First-principles data

* P at the [11̄0]-tilt Σ3 (111) symmetric grain boundary in bcc Mo, at interstitial sites, 2.91 atoms nm⁻² of solute: DFT (r2SCAN) smallest distance between an phosphorus atom and any molybdenum atom 2.27 angstrom, P solute Bader net charge -1.07 e, segregation-induced normal expansion of the grain boundary, relative to the undecorated boundary 0.34 angstrom